| Crystal | Space group | System | Theory | Remark | Result |
|---|---|---|---|---|---|
| initially clean Ge(100)-p(2×2) (asymmetric dimers) with 9.4 F/nm² added | - | recoil ejection of GeF from the surface, GeF kicked collectively along the outward normal, 2 Ge–Ge + 2 Ge–F bonds to the surface, Ge depth 1.73 Å below the top atom, cell area 1.28 nm², 0 K | r2SCAN meta-GGA | this method missed its lab check on differences between elements' cohesive energies | ΔE for removal of neutral GeF to infinity (all atoms frozen) 5.21 eV |
| Si$_{0.5}$Ge$_{0.5}$(100)-(2×1), with one Cl on each dimer atom | - | etch step (*Si)SiCl3 + Cl(g) → *Si• + SiCl4(g) (Cl• breaking the last Si-Si back bond; once the site has reacted with 2 Cl2), Si site, starting bond distances to Cl/Cl/Cl/Si = 2.05/2.06/2.06/2.46 Å, 1.22 nm² cell | transition-state theory on r²SCAN+rVV10 | this method missed its lab check on barriers; includes the strain of a crowded layer; one random arrangement of the alloy; semilocal DFT tends to lower or remove radicals' barriers; without the halogen atom's spin-orbit coupling | lg(r/s⁻¹) per free surface site at 25 °C, starting from the gas at a pressure of 1 Torr 3.6; lg(r/s⁻¹) per free surface site at 250 °C, starting from the gas at a pressure of 1 Torr 3.9; lg(r/s⁻¹) per free surface site at 600 °C, starting from the gas at a pressure of 1 Torr 4.1 |
| an extra C atom in amorphous Ti47N33O20 | - | in one cell, at the highest saddle of the easiest endless path, with nearby atoms N 1.38, Ti 1.97, Ti 1.98, Ti 2.02 Å away | r2SCAN meta-GGA | a learned potential made the glass; no mode is imaginary here, as the unstable one also moves the host | ν$_{min}$ of the three C modes (host fixed) 186 cm-1; C local vibrational mode (LVM) frequency (middle of three, fixed host) 760 cm-1; vibration frequency of the stiffest of the three carbon modes in a static host 956 cm-1 |
| amorphous InGaO_x (In/Ga = 1/5) | - | Ga atom (bonded to 5 O; 3.51 Å from the defect) at an O vacancy (charge 0; the missing O was bonded to 4 Ga; nearest metals Ga at 1.5 Å, Ga at 2.0 Å, Ga at 2.3 Å, Ga at 2.4 Å and Ga at 3.3 Å) | r2SCAN meta-GGA | such values missed their lab check; a learned potential made the glass | C_Q(⁷¹Ga) -21.7 MHz; EFG asymmetry parameter η 0.72 |
| amorphous indium gallium zinc oxide with an atomic ratio of In:Ga:Zn = 4:2:3 | - | O atom (bonded to 1 In and 3 Zn; 3.71 Å from the defect) at an O vacancy holding one H (charge -1; as H on metal; the missing O was bonded to 1 In, 1 Ga and 1 Zn; nearest metals Ga at 1.8 Å, Zn at 2.5 Å, In at 2.6 Å, Zn at 3.0 Å and In at 3.5 Å) | HSE06 on r²SCAN geometries | such values missed their lab check; a learned potential made the glass; it may ionize in a larger cell; metals trap two of the electrons, and in HSE06 such forms are almost never as stable as charge +1 | ¹⁷O quadrupolar coupling constant C_Q -1.83 MHz |
| perovskite SrTiO3 with 1 Na for Sr and 1 Nb for Ti in 8 formula units | - | one quasi-random cell, stress-free | r²SCAN+rVV10 | not checked against measurements | total energy relative to the perovskite end members (0.875 SrTiO$_{3}$ + 0.125 NaNbO$_{3}$) 38.2 meV per formula unit |
| Sc(MeCp)3 adsorbed on Al/Sc-terminated Al3Sc(111) precovered with 6.9 H per nm² | - | 2.03 nm² of surface per periodic cell | rev-vdW-DF2 | the surface itself rearranges; the search may have missed a lower arrangement of the layer | net QTAIM charge on the adsorbate -0.14 e; ΔΦ (after minus before adsorption) -1.05 eV; largest harmonic frequency of the adsorbed species 3156 cm-1 |
| wurtzite AlN with Mg on 16.7% of the cation sites and Si on 16.7% of the cation sites | - | (0001) film at +2% biaxial strain, one quasi-random Al32Mg8Si8N48 cell, lowest unconstrained path found for polarization reversal in 48 formula units | DFT-LDA | not checked against measurements | energy barrier to polarisation reversal, ΔE$_{b}$ 78.5 meV per formula unit |
| CH$_{2}$CCHCO* dissociation to CHCCHCO* + H* on the RuAl(110) surface exposing both Al and Ru | - | - | rev-vdW-DF2 | not checked against measurements | reaction energy relative to isolated adsorbed species, without coadsorbate interactions -0.62 eV |
| the reaction Al(CH3)3* → Al(CH3)2* + CH3* on Al-terminated θ-CuAl2(001) precovered with 3.8 (Cp) per nm² | - | 1.83 nm² cell | rev-vdW-DF2 | this method missed its lab check on clean surfaces' barriers; the barrier may be far too high, as the path may not begin at the reactant's lowest pose; the surface itself rearranges; the layer rearranges into a higher form than its reference, and a lower one may exist; the search may have missed a lower arrangement of the layer | transition-state energy referenced to the vapor-phase reactant 0.77 eV |
| protonolysis reaction NbCl$_{5}$(g) + CH$_{3}$SH(g) → Nb(CH$_{3}$S)Cl$_{4}$(g) + HCl(g) | - | - | transition-state theory with Eckart tunneling on PBE0-D3(BJ)//ωB97X-D3(BJ) | the same calculation in ωB97M-V missed its lab check on rates | log₁₀[k$_{∞}$(100 °C)/(cm³ molec⁻¹ s⁻¹)] -15.2; log₁₀[k$_{∞}$(200 °C)/(cm³ molec⁻¹ s⁻¹)] -15.0; log₁₀[k$_{∞}$(300 °C)/(cm³ molec⁻¹ s⁻¹)] -14.8; log₁₀[k$_{∞}$(400 °C)/(cm³ molec⁻¹ s⁻¹)] -14.6 |
| reaction AlH3(N(CH3)3)* → AlH3* + N(CH3)3* on Al/Ir-terminated IrAl(110) precovered with 3.9 Al per nm² | - | 1.02 nm² of surface per periodic cell | RPBE//rev-vdW-DF2 | the surface itself rearranges; the barrier may be far too high, as the path may not begin at the reactant's lowest pose; only an estimate, as no saddle converged | activation barrier relative to the adsorbed reactant 0.51 eV |
| the gas-phase protolysis GeCl3F + HF → GeCl2F2 + HCl | - | - | ωB97X-D3(BJ) | - | Δ‡S at 298 K and 1 bar (singlet PES, referenced to separated reactants) -142.0 J/(mol K); zero-point energy correction to the activation enthalpy from separated reactants (singlet pathway) -1.4 kJ/mol |
| β-Si$_{3}$N$_{4}$(0001) surface with 6.0 NH$_{2}$ and 6.0 NH groups per nm² | - | Ru atom (in a molecule with no bond to the surface; bonded to 10 C) of intact adsorbed (2,4-dimethylpentadienyl)(ethylcyclopentadienyl)ruthenium, areal coverage of 0.67 per square nanometer | HSE06 ΔSCF on r²SCAN+rVV10 geometries | its lab check passed, but had no case like this; its calibration, in a metal, may not carry over; less sure for a transition metal in a compound | E$_{B}$(Ru 3d5/2) (adsorbate-free surface E$_{vac}$ = 0, calibrated to one experimental line) 285.03 eV |
| interfacial Hf in the Rh(111)/Ti-TiN(111) coincidence interface (Ti-terminated TiN) | - | optimal segregation site, A = 1.00 nm² per solute, coincidence lattice of 16:13 surface meshes, azimuthal rotation 13.9°, TiN strained by -0.4% and -0.4% | r2SCAN meta-GGA | an idealized interface, with no sites tried inside the TiN | d$_{min}$(Hf-Rh) at the Hf solute 2.69 angstrom; net Bader charge of the Hf solute 1.76 e; Hirshfeld magnetic moment on the Hf solute atom 0.00 Bohr magnetons; hafnium solute atomic volume from Voronoi analysis 14.4 Å³ |
| GaN | P63mc | Y on Ga's site at the threading edge (a-type) dislocation, Burgers vector 1/3⟨11-20⟩, line along [0001], glide plane (1-100), core structure: 8 ring, one defect per 10.4 Å of line | HSE06 on r²SCAN geometries | the same calculation in r2SCAN missed its lab check in Si; the clean core has a lower form, which was corrected for; the core shifts or is rebuilt, so it depends on the defects' spacing | segregation energy to the dislocation with E$_{F}$ at VBM + 0.65 eV, sign chosen so that positive means attraction 3.05 eV; segregation energy to the dislocation with E$_{F}$ at VBM + 2.84 eV, sign chosen so that positive means attraction 3.05 eV |